Computed values

Formula  Symmetry  Case  Method  Remark  Result
Fe<sub>2</sub>Ni<sub>3</sub>Zn intermetallic  P4/mmm, tetragonal  -  LDA  doubtful: it includes the strain energy of another functional's geometry  formation energy per atom 0.06 eV atom⁻¹
CrPtS<sub>4</sub> (chromium platinum sulfide)  P2/m, monoclinic  -  LDA (VWN)  -  magnetization M 0.39 μB per atom
IrRhCu6  P-6m2  at 8 GPa  MACE-MPA-0 (machine-learned potential)  -  atomic volume 12.1 Å3/atom
strontium aluminum niobate (Sr<sub>2</sub>AlNbO<sub>6</sub>)  P4/mmm, tetragonal  ε<sub>biax</sub> = -2% in the (100) plane  B3LYP  -  calculated lowest direct bandgap 2.597 eV